gaseous BiCl3⁻, doublet, anion of: bismuth trichloride | ωB97X-D3(BJ) | shortest Bi-Cl distance (center to ligand) 2.486 Å | longest Bi-Cl distance (center to ligand) 2.662 Å | smallest Cl-Bi-Cl angle 100 degrees | largest Cl-Bi-Cl angle 160 degrees